r2SCAN run on Ba2BiTaO6 (space group C2/m), (010) surface, 6.1 Å film finished: surface energy σ = 0.55 J/m²
PBEsol run on Mg3 O1 S3 Zn1 (space group Amm2) finished: atomic volume = 16.3 Å3/atom
LDA run on δ-TiN(110) slab, 5.9 Å thin film finished: mean NN distance = 1.985 Å, film thickness measured between the outermost atomic centers = 4.364 Å, minimum interatomic distance = 1.949 Å
PBEsol run on Cu3Au-type Pt3Cd(111) slab, 11.5 Å thin film finished: workfunction = 5.13 eV
LDA run on B1 MgO(001) slab, 10.5 Å thin film finished: CBM depth below vacuum = 1.31 eV [observed: MgO (Fm-3m): electron affinity = 1 eV]
AM05 run on Ge1 Ni1 Pd1 Si1(100) slab (space group Pmn21), 6.8 Å thin film (remark: doubtful: it includes the strain energy of another functional's geometry) finished: surface energy σ = 1.58 J/m²
PBE0@PBE run on Hf1 S4 Sn1 (space group Imma) finished: theoretical bandgap energy = 1.81 eV
PBEsol run on Br1 Cl3 Cs4 (space group Im-3m) finished: harmonic average of the effective mass of holes over crystal directions = 1.093 mₑ, G_VRH = 10.40 GPa, aggregate Young's modulus Y (VRH) = 26.09 GPa, highest Gamma-point phonon wavenumber of the calculated cell = 105.6 cm⁻¹, formation energy referenced to the Pm-3m phases of CsCl and CsBr = 6.188 meV atom⁻¹, VRH Poisson's ratio = 0.254
PBE run on CuPt-ordered InGaAs2(11-20) slab (space group R3m), 4.2 Å thin film finished: CBM depth below vacuum = 3.67 eV
PBEsol run on GaAlP2 (space group R3m) finished: atomic volume = 20.3 Å3/atom
LDA run on Si7 Sn1 (space group P-43m), neutral silicon antisite on the tin site, 32-atom supercell, Si-rich conditions finished: energy of formation = 0.02 eV
r2SCAN run on Hf1 O4 Zr1(110) slab (space group I41/a), 3.6 Å thin film finished: surface energy σ = 1.08 J/m²